compound; space group; functional; remark; energy of mixing from KCdSbCl6 and KCdSbBr6 in the P312 structure [meV/atom]
triclinic KCdSbBr3Cl3; P1; LAK; doubtful: it includes the strain energy of another functional's geometry; -1.995